DFT results

| crystal | symmetry | method | plasma frequency [eV] | √⟨v_F²⟩ [×10⁵ m/s] | product of resistivity and mean free path [×10⁻¹⁶ Ω m²] | lowest plasma frequency ω_p [eV] | highest plasma frequency ω_p in any direction [eV] | electrical resistivity times electron mean free path (ρ·λ) for transport along the best axis [×10⁻¹⁶ Ω m²] |
|---|---|---|---|---|---|---|---|---|
| LuNiAl2 | Cmcm | r2SCAN meta-GGA | 4.19 | 5.47 | 16.7 | 3.33 | 5.09 | 11.6 |